Simulation summary

PET-OMat-S (machine-learned potential) predicts that LaScHfPt2 in I-4m2 has a bulk modulus of 103 GPa.
MACE-MPA-0+D3(BJ) (machine-learned potential) gives a two-dimensional crystal of P$_2$S$_3$ in Pmn2$_1$, no. 31 (1 monolayer) (remark: doubtful: it relaxed to a cell whose proportions differ from the given one's by over 8%) a cleavage energy of 0.2 J/m2.
vdW-DF2 predicts that aluminum incorporated on the zinc sublattice (AlZn) (next to 3 Pt and 5 Zn) in Ca-Pt-Zn compound Ca$_3$Pt$_4$Zn$_7$ in P$\bar{1}$, no. 2 (1 out of 14) (remark: doubtful: it includes the strain energy of another functional's geometry) has a substitution energy of -0.5 eV.
EV93 predicts that the AcScTeO$_6$(11$\bar{2}$0) surface in P312, no. 149 (5.4 Å thick) has an electron affinity of 3.4 eV.
r²SCAN gives silicon incorporated on the gallium sublattice (SiGa) (10-fold site) in La-Ga-Al compound La$_3$Ga$_3$Al$_8$ in Immm, no. 71 (1 out of 9) (remark: doubtful: it includes the strain energy of another functional's geometry) a substitution energy of 0.5 eV.
HSE predicts that cobalt incorporated on the platinum sublattice (CoPt) in Cr3Si-type Ti$_3$Pt (1 out of 8) has a substitution energy of 3.4 eV.
GGA-PBEsol gives iodine incorporated on the tellurium sublattice (ITe) (next to 3 Ti) in a sheet of ordered Zr$_{0.25}$Ti$_{0.75}$Te$_2$ (1 out of 24) (remark: doubtful) a net spin moment of the cell of 0.500 μB and a largest spin moment on one atom of 0.064 μB.
vdW-DF-C09 predicts that lutetium incorporated on the gold sublattice (Lu$_{Au}$) in A15 V$_3$Au (1 out of 8) has a density of states within about 0.4 eV of the Fermi level of 1.368 states/eV per atom.